DFT results

Within r2SCAN, Sc<sub>4</sub>PtAg (F-43m, No. 216) is found to have a N(E<sub>F</sub>) with SOC of 0.92 per eV per atom.

ScIn2Sn (P4/mmm) was studied in r2SCAN, where its N(E<sub>F</sub>) with SOC equals 0.45 per eV per atom.

Within r2SCAN, Ba<sub>2</sub>Pt<sub>2</sub>Au (C2/c, No. 15) is found to have a N(E<sub>F</sub>) with SOC of 0.30 per eV per atom.

Within r2SCAN, Zr<sub>6</sub>GaTe<sub>2</sub> (P-62m, No. 189) is found to have a N(E<sub>F</sub>) with SOC of 0.78 per eV per atom.

Within r2SCAN+rVV10, La<sub>3</sub>SbP<sub>2</sub> (Immm, No. 71) is found to have a N(E<sub>F</sub>) with SOC of 0.07 per eV per atom.

HfNi<sub>2</sub>Si<sub>3</sub> (I4/mmm, No. 139) was studied in r2SCAN, where its N(E<sub>F</sub>) with SOC equals 0.30 per eV per atom and its cohesive energy including spin-orbit coupling equals 5.51 eV/atom.

Pd<sub>2</sub>Tl (Pnma, No. 62) was studied in r2SCAN, where its N(E<sub>F</sub>) with SOC equals 0.43 per eV per atom.

Zn<sub>2</sub>In<sub>2</sub>Sn (P4/mbm, No. 127) was studied in r2SCAN, where its N(E<sub>F</sub>) with SOC equals 0.42 per eV per atom.

Within r2SCAN, LaPt<sub>2</sub>Al<sub>4</sub>Si (P4/nmm, No. 129) is found to have a N(E<sub>F</sub>) with SOC of 0.38 per eV per atom and a cohesive energy including spin-orbit coupling of 5.17 eV/atom.

Sc6PtSn2 (P-62m) was studied in r2SCAN, where its N(E<sub>F</sub>) with SOC equals 0.73 per eV per atom.

La2Ir4CuSn3 (P-4m2) was studied in r2SCAN, where its N(E<sub>F</sub>) with SOC equals 0.55 per eV per atom.

Mg<sub>5</sub>PdPt<sub>6</sub> (Immm, No. 71) was studied in r2SCAN, where its N(E<sub>F</sub>) with SOC equals 0.32 per eV per atom.

Y<sub>6</sub>CoTe<sub>2</sub> (Amm2, No. 38) was studied in r2SCAN+rVV10, where its N(E<sub>F</sub>) with SOC equals 0.79 per eV per atom.

Y<sub>2</sub>PtGe<sub>6</sub> (Amm2, No. 38) was studied in r2SCAN, where its N(E<sub>F</sub>) with SOC equals 0.23 per eV per atom.

Pd2Pt9Zn (P4/mmm) was studied in r2SCAN, where its N(E<sub>F</sub>) with SOC equals 1.28 per eV per atom.

Within r2SCAN, ScIr<sub>5</sub>P (P4/mmm, No. 123) is found to have a N(E<sub>F</sub>) with SOC of 0.70 per eV per atom and a cohesive energy including spin-orbit coupling of 6.16 eV/atom.

Ni<sub>3</sub>Pt<sub>2</sub>Au (P4/mmm, No. 123) was studied in r2SCAN, where its N(E<sub>F</sub>) with SOC equals 1.06 per eV per atom.

Y2CoIrGa4 (Amm2) was studied in r2SCAN, where its N(E<sub>F</sub>) with SOC equals 0.67 per eV per atom.

Sr<sub>2</sub>PdPtSn<sub>4</sub> (Amm2, No. 38) was studied in r2SCAN, where its N(E<sub>F</sub>) with SOC equals 0.32 per eV per atom.

Cu<sub>2</sub>Ag<sub>3</sub>Au<sub>2</sub> (Cmmm, No. 65) was studied in r2SCAN, where its N(E<sub>F</sub>) with SOC equals 0.27 per eV per atom.

La<sub>2</sub>Sn<sub>3</sub> (P-1, No. 2) was studied in r2SCAN, where its N(E<sub>F</sub>) with SOC equals 0.43 per eV per atom.

Zr<sub>3</sub>PtC (Cmcm, No. 63) was studied in r2SCAN, where its N(E<sub>F</sub>) with SOC equals 0.52 per eV per atom and its cohesive energy including spin-orbit coupling equals 6.85 eV/atom.

VPd<sub>2</sub>Pt<sub>5</sub> (Pbam, No. 55) was studied in r2SCAN, where its N(E<sub>F</sub>) with SOC equals 1.00 per eV per atom.

Within r2SCAN, VW<sub>4</sub>Mo<sub>3</sub> (Immm, No. 71) is found to have a N(E<sub>F</sub>) with SOC of 0.41 per eV per atom.